{"compound": "AgTlSiSe4", "space_group": "I-4", "method": "DFT-PBEsol", "remark": "without LO-TO splitting", "highest phonon wavenumber at q = 0 (without LO–TO splitting) [cm-1]": 401}
{"compound": "NiAs-type ScTe", "system": "under biaxial strain of -2% in the (112̄0) plane", "method": "MACE-MPA-0 (machine-learned potential)", "remark": "without LO-TO splitting", "highest phonon wavenumber at q = 0 (without LO–TO splitting) [cm-1]": 201}
{"compound": "NiAlSb", "space_group": "F4̄3m, No. 216", "method": "DFT-HSE06", "remark": "without LO-TO splitting", "highest phonon wavenumber at q = 0 (without LO–TO splitting) [cm-1]": 239}
{"compound": "MgLu₂GeO₆", "space_group": "R3, No. 146", "system": "(0001) plane strained biaxially by +2.4%, remaining dimensions unchanged", "method": "DFT-r2SCAN", "remark": "without LO-TO splitting", "highest phonon wavenumber at q = 0 (without LO–TO splitting) [cm-1]": 639}